r2SCAN predicts that the GaTe3Y4(010) surface (Cmcm) has a molecular NH3 adsorption energy (DFT, r2SCAN) of -0.83 eV. r2SCAN gives the As5Sc6Se(01-111) surface (R3m) a molecular NH3 adsorption energy (DFT, r2SCAN) of -1.51 eV. r2SCAN gives the (10-11) surface of BaAlGe (P-6m2) a molecular NH3 adsorption energy (DFT, r2SCAN) of -0.67 eV. r2SCAN gives the Ba3GeO4(11-20) surface (R3m) a molecular NH3 adsorption energy (DFT, r2SCAN) of -0.51 eV. r2SCAN gives the (01-18) surface of Th4Si3Bi (R-3m) a molecular NH3 adsorption energy (DFT, r2SCAN) of -1.10 eV. r2SCAN gives the LiO3Re(010) surface (P2/c) a molecular NH3 adsorption energy (DFT, r2SCAN) of -1.22 eV. r2SCAN predicts that the SiTe4Y5(001) surface (I4/m) has a molecular NH3 adsorption energy (DFT, r2SCAN) of -1.04 eV. r2SCAN predicts that the C3Ti2W2(201) surface (Cmmm) has a molecular NH3 adsorption energy (DFT, r2SCAN) of -0.95 eV. r2SCAN gives the CGe2Sc4(001) surface (I4/mmm) a molecular NH3 adsorption energy (DFT, r2SCAN) of -1.07 eV. r2SCAN predicts that the GaNaS4Y4(310) surface (I4/m) has a molecular NH3 adsorption energy (DFT, r2SCAN) of -0.99 eV. r2SCAN predicts that the (110) surface of Heusler Co2TiSn (Fm-3m) has a molecular NH3 adsorption energy (DFT, r2SCAN) of -1.11 eV. r2SCAN predicts that the HfMnSi(101) surface (Pnma) has a molecular NH3 adsorption energy (DFT, r2SCAN) of -1.43 eV. r2SCAN gives the Ge13Li3Mg22Ti(0001) surface (R3) a molecular NH3 adsorption energy (DFT, r2SCAN) of -1.56 eV. r2SCAN predicts that the C3HfNTi3(101) surface (P21/m) has a molecular NH3 adsorption energy (DFT, r2SCAN) of -0.97 eV. r2SCAN gives the (122) surface of ScCu14Al (Pmm2) a molecular NH3 adsorption energy (DFT, r2SCAN) of -1.39 eV. r2SCAN gives the CN4Ti5(10-110) surface (R-3m) a molecular NH3 adsorption energy (DFT, r2SCAN) of -0.70 eV. r2SCAN gives the (001) surface of Y5GaTe4 (I4/m) a molecular NH3 adsorption energy (DFT, r2SCAN) of -1.06 eV. r2SCAN gives the Bi3OSr5(100) surface (I4/mcm) a molecular NH3 adsorption energy (DFT, r2SCAN) of -0.88 eV. r2SCAN gives the Mn4Nb2Si5(100) surface (Ibam) a molecular NH3 adsorption energy (DFT, r2SCAN) of -1.18 eV. r2SCAN predicts that the BaLi2Mg2Si2(10-11) surface (R-3m) has a molecular NH3 adsorption energy (DFT, r2SCAN) of -0.67 eV. r2SCAN predicts that the (210) surface of LiSrAs (Pnma) has a molecular NH3 adsorption energy (DFT, r2SCAN) of -0.83 eV. r2SCAN gives the Ca2GaHg(110) surface (Fm-3m) a molecular NH3 adsorption energy (DFT, r2SCAN) of -0.77 eV. r2SCAN gives the Cu3LiSi(001) surface (Cmcm) a molecular NH3 adsorption energy (DFT, r2SCAN) of -0.74 eV.